compound, symmetry, functional, remark, formation energy [eV/atom]
Pt₈CuCo, Cmmm, HSE06 hybrid DFT, doubtful, -0.18
ScSeH, P6̄m2, DFT-LDA, -, -1.44
CuSr₂Si, Amm2, vdW-DF3-opt1, doubtful: it includes the strain energy of another functional's geometry, -0.30
Al₄MgSr, P6/mmm, PET-MAD-S 1.6 (machine-learned potential), -, -0.16
TlLuSSe, P6̄m2, DFT (PBEsol), -, -1.38
PrSeF, P4/nmm, DFT (PBEsol), -, -2.84
Zn7STe6, R-3m, SevenNet-0 (machine-learned potential), -, -0.23
BiLi₂RbBr₃Cl₃, P1, AM05, -, -1.64